gaseous SiEtF, name: ethylfluorosilicon by binary-encounter-Bethe (BEB) theory on G0W0 levels//ωB97X-D3(BJ) (remark: not checked against measurements) => total electron-impact ionization cross section at 10 eV 0.200 Å², total electron-impact ionization cross section at 12 eV 0.599 Å², total electron-impact ionization cross section at 15 eV 1.51 Å², total electron-impact ionization cross section at 20 eV 3.71 Å², total electron-impact ionization cross section at 30 eV 7.00 Å², total electron-impact ionization cross section at 50 eV 9.66 Å²
gaseous Ph, name: phenyl radical by binary-encounter-Bethe (BEB) theory on G0W0 levels//ωB97X-D3(BJ) (remark: not checked against measurements) => total electron-impact ionization cross section at 10 eV 0.178 Å², total electron-impact ionization cross section at 12 eV 0.942 Å², total electron-impact ionization cross section at 15 eV 2.37 Å², total electron-impact ionization cross section at 20 eV 5.26 Å², total electron-impact ionization cross section at 30 eV 9.59 Å², total electron-impact ionization cross section at 50 eV 13.1 Å²
gaseous InMe2(tBu), name: (tert-butyl)dimethylindium by binary-encounter-Bethe (BEB) theory on G0W0 levels//ωB97X-D3(BJ) (remark: not checked against measurements) => total electron-impact ionization cross section at 10 eV 0.488 Å², total electron-impact ionization cross section at 12 eV 1.27 Å², total electron-impact ionization cross section at 15 eV 3.71 Å², total electron-impact ionization cross section at 20 eV 9.07 Å², total electron-impact ionization cross section at 30 eV 16.6 Å², total electron-impact ionization cross section at 50 eV 22.5 Å²
gaseous Se(OH)(OiPr), name: hydroxo(isopropoxo)selenium by binary-encounter-Bethe (BEB) theory on G0W0 levels//ωB97X-D3(BJ) (remark: not checked against measurements) => total electron-impact ionization cross section at 10 eV 0.247 Å², total electron-impact ionization cross section at 12 eV 0.783 Å², total electron-impact ionization cross section at 15 eV 2.30 Å², total electron-impact ionization cross section at 20 eV 5.81 Å², total electron-impact ionization cross section at 30 eV 11.0 Å², total electron-impact ionization cross section at 50 eV 15.4 Å²
gaseous TaFCl, name: chlorofluorotantalum by binary-encounter-Bethe (BEB) theory on Hartree-Fock orbitals with an ωB97M-V threshold (remark: not checked against measurements; a ground state's spin is unsure) => total electron-impact ionization cross section at 10 eV 0.382 Å², total electron-impact ionization cross section at 12 eV 0.938 Å², total electron-impact ionization cross section at 15 eV 2.08 Å²
gaseous FeF2(CO), name: carbonyldifluoroiron by binary-encounter-Bethe (BEB) theory on G0W0 levels//ωB97X-D3(BJ) (remark: not checked against measurements) => total electron-impact ionization cross section at 10 eV 0.00593 Å², total electron-impact ionization cross section at 12 eV 0.0602 Å², total electron-impact ionization cross section at 15 eV 0.453 Å², total electron-impact ionization cross section at 20 eV 1.83 Å², total electron-impact ionization cross section at 30 eV 4.42 Å², total electron-impact ionization cross section at 50 eV 7.13 Å²
gaseous SnHI2, name: hydridodiiodotin by binary-encounter-Bethe (BEB) theory on G0W0 levels//ωB97X-D3(BJ) (remark: not checked against measurements) => total electron-impact ionization cross section at 10 eV 0.295 Å², total electron-impact ionization cross section at 12 eV 2.19 Å², total electron-impact ionization cross section at 15 eV 5.53 Å², total electron-impact ionization cross section at 20 eV 9.71 Å², total electron-impact ionization cross section at 30 eV 14.2 Å², total electron-impact ionization cross section at 50 eV 16.2 Å²
gaseous Se(SiMe3)Cl, name: chloro(trimethylsilyl)selenium by binary-encounter-Bethe (BEB) theory on G0W0 levels//ωB97X-D3(BJ) (remark: not checked against measurements) => total electron-impact ionization cross section at 10 eV 0.297 Å², total electron-impact ionization cross section at 12 eV 1.18 Å², total electron-impact ionization cross section at 15 eV 3.69 Å², total electron-impact ionization cross section at 20 eV 8.89 Å², total electron-impact ionization cross section at 30 eV 15.7 Å², total electron-impact ionization cross section at 50 eV 20.5 Å²
gaseous CaI2, name: calcium diiodide by binary-encounter-Bethe (BEB) theory on G0W0 levels//ωB97X-D3(BJ) (remark: not checked against measurements) => total electron-impact ionization cross section at 10 eV 0.344 Å², total electron-impact ionization cross section at 12 eV 2.84 Å², total electron-impact ionization cross section at 15 eV 6.28 Å², total electron-impact ionization cross section at 20 eV 10.1 Å², total electron-impact ionization cross section at 30 eV 14.1 Å², total electron-impact ionization cross section at 50 eV 15.6 Å²
gaseous TiF2(NH2), name: amidodifluorotitanium by binary-encounter-Bethe (BEB) theory on Hartree-Fock orbitals with an ωB97M-V threshold (remark: not checked against measurements) => total electron-impact ionization cross section at 10 eV 0.0692 Å², total electron-impact ionization cross section at 12 eV 0.222 Å², total electron-impact ionization cross section at 15 eV 0.611 Å²
gaseous Ru(PF3)4, name: tetrakis(trifluorophosphine)ruthenium by binary-encounter-Bethe (BEB) theory on G0W0 levels//ωB97X-D3(BJ) (remark: not checked against measurements) => total electron-impact ionization cross section at 10 eV 0.317 Å², total electron-impact ionization cross section at 12 eV 1.09 Å², total electron-impact ionization cross section at 15 eV 2.50 Å², total electron-impact ionization cross section at 20 eV 6.27 Å², total electron-impact ionization cross section at 30 eV 15.0 Å², total electron-impact ionization cross section at 50 eV 24.2 Å²
gaseous WBr, name: tungsten monobromide by binary-encounter-Bethe (BEB) theory on G0W0 levels//ωB97X-D3(BJ) (remark: not checked against measurements) => total electron-impact ionization cross section at 10 eV 0.741 Å², total electron-impact ionization cross section at 12 eV 2.06 Å², total electron-impact ionization cross section at 15 eV 4.38 Å², total electron-impact ionization cross section at 20 eV 7.16 Å², total electron-impact ionization cross section at 30 eV 10.1 Å², total electron-impact ionization cross section at 50 eV 11.6 Å²
gaseous MnH(CO)4, name: tetracarbonylhydridomanganese by binary-encounter-Bethe (BEB) theory on Hartree-Fock orbitals with an ωB97M-V threshold (remark: not checked against measurements) => total electron-impact ionization cross section at 10 eV 0.0962 Å², total electron-impact ionization cross section at 12 eV 0.460 Å², total electron-impact ionization cross section at 15 eV 1.20 Å², total electron-impact ionization cross section at 20 eV 2.89 Å²
gaseous TeF, name: tellurium monofluoride by binary-encounter-Bethe (BEB) theory on G0W0 levels//ωB97X-D3(BJ) (remark: not checked against measurements) => total electron-impact ionization cross section at 10 eV 0.244 Å², total electron-impact ionization cross section at 12 eV 0.856 Å², total electron-impact ionization cross section at 15 eV 1.66 Å², total electron-impact ionization cross section at 20 eV 2.99 Å², total electron-impact ionization cross section at 30 eV 4.75 Å², total electron-impact ionization cross section at 50 eV 5.96 Å²
gaseous ScEt2(OH), name: diethyl(hydroxo)scandium by binary-encounter-Bethe (BEB) theory on Hartree-Fock orbitals with an ωB97M-V threshold (remark: not checked against measurements) => total electron-impact ionization cross section at 10 eV 0.523 Å², total electron-impact ionization cross section at 12 eV 1.25 Å², total electron-impact ionization cross section at 15 eV 2.82 Å², total electron-impact ionization cross section at 20 eV 6.41 Å², total electron-impact ionization cross section at 30 eV 11.6 Å², total electron-impact ionization cross section at 50 eV 15.9 Å²
gaseous Pt(CO)3(CNMe), name: tricarbonyl(methyl isocyanide)platinum by binary-encounter-Bethe (BEB) theory on Hartree-Fock orbitals with an ωB97M-V threshold (remark: not checked against measurements) => total electron-impact ionization cross section at 10 eV 0.431 Å², total electron-impact ionization cross section at 12 eV 1.20 Å², total electron-impact ionization cross section at 15 eV 2.63 Å², total electron-impact ionization cross section at 20 eV 5.66 Å², total electron-impact ionization cross section at 30 eV 11.7 Å², total electron-impact ionization cross section at 50 eV 17.3 Å²
gaseous Rh(hfac)(C2H4)2, name: bis(ethylene)(hexafluoroacetylacetonato)rhodium by binary-encounter-Bethe (BEB) theory on Hartree-Fock orbitals with an ωB97M-V threshold (remark: not checked against measurements) => total electron-impact ionization cross section at 10 eV 0.245 Å²
gaseous Al(allyl)Me2, name: (allyl)dimethylaluminium by binary-encounter-Bethe (BEB) theory on G0W0 levels//ωB97X-D3(BJ) (remark: not checked against measurements) => total electron-impact ionization cross section at 10 eV 0.242 Å², total electron-impact ionization cross section at 12 eV 1.06 Å², total electron-impact ionization cross section at 15 eV 3.06 Å², total electron-impact ionization cross section at 20 eV 7.34 Å², total electron-impact ionization cross section at 30 eV 13.2 Å², total electron-impact ionization cross section at 50 eV 17.5 Å²
gaseous Ru(allyl)I, name: (allyl)iodoruthenium by binary-encounter-Bethe (BEB) theory on G0W0 levels//ωB97X-D3(BJ) (remark: not checked against measurements) => total electron-impact ionization cross section at 10 eV 0.958 Å², total electron-impact ionization cross section at 12 eV 2.86 Å², total electron-impact ionization cross section at 15 eV 5.83 Å², total electron-impact ionization cross section at 20 eV 10.2 Å², total electron-impact ionization cross section at 30 eV 15.9 Å², total electron-impact ionization cross section at 50 eV 19.8 Å²
gaseous WFCl4, name: tetrachlorofluorotungsten by binary-encounter-Bethe (BEB) theory on G0W0 levels//ωB97X-D3(BJ) (remark: not checked against measurements) => total electron-impact ionization cross section at 10 eV 0.0697 Å², total electron-impact ionization cross section at 12 eV 0.319 Å², total electron-impact ionization cross section at 15 eV 2.38 Å², total electron-impact ionization cross section at 20 eV 6.95 Å², total electron-impact ionization cross section at 30 eV 13.1 Å², total electron-impact ionization cross section at 50 eV 18.0 Å²
gaseous Mg(vinyl)2, name: divinylmagnesium by binary-encounter-Bethe (BEB) theory on Hartree-Fock orbitals with an ωB97M-V threshold (remark: not checked against measurements) => total electron-impact ionization cross section at 10 eV 0.297 Å², total electron-impact ionization cross section at 12 eV 1.48 Å²
gaseous Ru(cod)(CO)2, name: dicarbonyl(1,5-cyclooctadiene)ruthenium by binary-encounter-Bethe (BEB) theory on Hartree-Fock orbitals with an ωB97M-V threshold (remark: not checked against measurements) => total electron-impact ionization cross section at 10 eV 0.848 Å²
gaseous CF2Br, name: bromodifluoromethyl radical by binary-encounter-Bethe (BEB) theory on G0W0 levels//ωB97X-D3(BJ) (remark: not checked against measurements) => total electron-impact ionization cross section at 10 eV 0.00336 Å², total electron-impact ionization cross section at 12 eV 0.121 Å², total electron-impact ionization cross section at 15 eV 0.852 Å², total electron-impact ionization cross section at 20 eV 2.23 Å², total electron-impact ionization cross section at 30 eV 4.63 Å², total electron-impact ionization cross section at 50 eV 6.89 Å²
gaseous CoF(CO)3, name: tricarbonylfluorocobalt by binary-encounter-Bethe (BEB) theory on G0W0 levels//ωB97X-D3(BJ) (remark: not checked against measurements; a ground state's spin is unsure) => total electron-impact ionization cross section at 10 eV 0.0818 Å², total electron-impact ionization cross section at 12 eV 0.404 Å², total electron-impact ionization cross section at 15 eV 1.15 Å², total electron-impact ionization cross section at 20 eV 3.08 Å², total electron-impact ionization cross section at 30 eV 7.14 Å², total electron-impact ionization cross section at 50 eV 11.3 Å²